DFT results

We ran r2SCAN meta-GGA on a neutral Ni vacancy in IrNiCu2Al4 in Cmm2 (32-atom cell, from the pure elements) and found that its formation energy is 1.9 eV.
We ran DFT-LDA on a neutral Sn vacancy (site 1 of 4) in triclinic Sn₄Ge₄SeTe₇ in P1 (32-atom cell, from the pure elements) (remark: doubtful: it includes the strain energy of another functional's geometry) and found that its formation energy is 1.3 eV.
We ran HSE06 hybrid DFT on a neutral N vacancy (site 1 of 3) in trigonal Nb₅WC₃N₃ in P3m1 (48-atom cell, from the pure elements) (remark: doubtful: it includes the strain energy of another functional's geometry) and found that its formation energy is 3.6 eV.
We ran rVV10 on a neutral Se vacancy in hexagonal Mo₂S₂SeTe in P-6m2 (36-atom cell, from the pure elements) and found that its formation energy is 2.8 eV.
We ran DFT (PBEsol) on a neutral Cd vacancy (site 3 of 5) in monoclinic Cd₅STe₄ in Cm (30-atom cell, from the pure elements) and found that its formation energy is 2.4 eV.
We ran rMS-RPBEl on neutral Sn on the Si site (site 2 of 7) in monoclinic GeSi₇C₇Sn in Cm (48-atom cell, from the pure elements) (remark: doubtful: it includes the strain energy of another functional's geometry) and found that its formation energy is 2.9 eV.
When neutral Ni on the Au site in tetragonal Mg₂NiAu₄ in I4/mmm (28-atom cell, from the pure elements) is calculated with r2SCAN meta-GGA, the formation energy is 0.7 eV.
We ran DFT (PBEsol) on neutral Mg on the Pd site (site 1 of 3) in rhombohedral Mg₂Pd₃Sn₂ in R3m (28-atom cell, from the pure elements) (remark: doubtful) and found that its formation energy is 2.0 eV.